Simulation summary

Q: What does PET-OMat-S (machine-learned potential) give for Ni₈Ga₂Sb [C2/m, #12]?
A: The GH is 53.98 GPa, the Young's modulus E in the Hill approximation is 146.0 GPa, the VRH Poisson's ratio is 0.352, the longitudinal wave velocity of the polycrystalline aggregate is 5.100 km s⁻¹, the transverse elastic wave velocity in the polycrystal is 2.434 km s⁻¹ and the elastic Debye temperature θD is 354.9 K.